DFT results

r2SCAN meta-GGA predicts that Ni$_3$Ir (C2/m, #12) has a formation energy of 0.01 eV per atom.
r2SCAN meta-GGA predicts that Rb$_2$CrH$_5$ (P4/mmm, #123) has a formation energy of -0.24 eV per atom.
r2SCAN meta-GGA gives Ac(OH)$_2$Cl (Pnma, #62) a formation energy of -2.34 eV per atom.
r2SCAN meta-GGA gives Ca$_3$Ag$_2$Ge$_2$ (Pbcm, #57) a formation energy of -0.53 eV per atom.